DFT results

Task: estimate the PBE0-D3(BJ)//ωB97X-D3(BJ) result for the gas-phase dissociative electron attachment e⁻ + SiMe3(OiPr) → SiMe3 + OiPr⁻ (remark: not checked against measurements).
Answer: thermodynamic threshold energy at 0 K 3.19 eV

Task: estimate the B2GP-PLYP-D3(BJ)//ωB97X-D3(BJ) result for dissociative ionization of gaseous FeI(CO)₄ by electron impact to give FeI(CO)₃ + CO⁺ + 2 e⁻ (remark: not checked against measurements; a ground state's spin is unsure).
Answer: thermodynamic threshold energy at 0 K 15.43 eV

Task: estimate the r²SCAN-D4//ωB97X-D3(BJ) result for the B(GeH₃)Cl⁻ + Cl dissociation channel of electron attachment to an isolated B(GeH₃)Cl₂ molecule (remark: not checked against measurements; a ground state's spin is unsure).
Answer: thermodynamic threshold energy at 0 K 4.08 eV

Task: estimate the r²SCAN-D4//ωB97X-D3(BJ) result for the gas-phase dissociative ionization e⁻ + Nb(OMe) → Nb⁺ + OCH3 + 2 e⁻ (remark: not checked against measurements; an atom's spin-orbit lowering may be too small).
Answer: thermodynamic threshold energy at 0 K 11.15 eV

Q: What does B2GP-PLYP-D3(BJ)//ωB97X-D3(BJ) give for dissociative attachment of a free electron to an isolated PO molecule producing P and O⁻ (remark: not checked against measurements)?
A: The thermodynamic threshold energy at 0 K is 4.67 eV.

Q: What does ωB97M-V//ωB97X-D3(BJ) give for the gas-phase dissociative electron attachment e⁻ + InH2(SiMe3) → InH(SiMe3) + H⁻ (remark: not checked against measurements)?
A: The thermodynamic threshold energy at 0 K is 2.23 eV.

Q: What does r²SCAN-D4//ωB97X-D3(BJ) give for dissociative electron attachment to gas-phase NbO(OH)₂ yielding O⁻ and Nb(OH)₂ (remark: not checked against measurements)?
A: The thermodynamic threshold energy at 0 K is 5.91 eV.

Task: estimate the PBE0-D3(BJ)//ωB97X-D3(BJ) result for the gas-phase ion-pair formation e⁻ + YCl2(NHMe) → YCl2⁻ + NHMe⁺ (rearranged) + e⁻ (remark: not checked against measurements).
Answer: thermodynamic threshold energy at 0 K 8.62 eV

Task: estimate the B2GP-PLYP-D3(BJ)//ωB97X-D3(BJ) result for the gas-phase dissociative electron attachment e⁻ + HfCp2Br2 → HfCp2Br⁻ + Br (remark: not checked against measurements).
Answer: thermodynamic threshold energy at 0 K 3.55 eV

Task: estimate the CCSD(T)//ωB97X-D3(BJ) result for ion-pair production in the gas phase (e + TiCl(OH)₃ → Ti(OH)₃⁺ + Cl⁻ + e) (remark: not checked against measurements; some of this molecule's thresholds have a large triples correction).
Answer: thermodynamic threshold energy at 0 K 8.09 eV

Q: What does B2GP-PLYP-D3(BJ)//ωB97X-D3(BJ) give for the gas-phase ion-pair formation e⁻ + InMe(NH2)2 → InMe(NH2)⁺ + NH2⁻ + e⁻ (remark: not checked against measurements)?
A: The thermodynamic threshold energy at 0 K is 8.66 eV.

Q: What does ωB97M-V//ωB97X-D3(BJ) give for the gas-phase dissociative electron attachment e⁻ + AlF(OH)2 → AlF(OH)⁻ + OH (remark: not checked against measurements)?
A: The thermodynamic threshold energy at 0 K is 3.77 eV.